{"compound": "Ba2Zn4Al3Sn", "space_group": "P-4m2, no. 115", "method": "r2SCAN", "mean Bader basin volume (Ba) [Å³]": 26.6, "mean Bader basin volume (Zn) [Å³]": 22.9, "mean Bader basin volume (Al) [Å³]": 19.4, "mean Bader basin volume (Sn) [Å³]": 28.9}
{"compound": "Rb3CuSe2", "space_group": "R-3c, no. 167", "method": "r²SCAN+rVV10", "mean Bader basin volume (Rb) [Å³]": 31.9, "mean Bader basin volume (Cu) [Å³]": 27.4, "mean Bader basin volume (Se) [Å³]": 47.3}
{"compound": "HfNbFe2", "space_group": "Fm-3m, no. 225", "method": "r2SCAN", "mean Bader basin volume (Hf) [Å³]": 13.5, "mean Bader basin volume (Nb) [Å³]": 15.4, "mean Bader basin volume (Fe) [Å³]": 15.6}
{"compound": "Ca3RhC4", "space_group": "C2/m, no. 12", "method": "r2SCAN", "mean Bader basin volume (Ca) [Å³]": 13.4, "mean Bader basin volume (Rh) [Å³]": 23.6, "mean Bader basin volume (C) [Å³]": 16.1}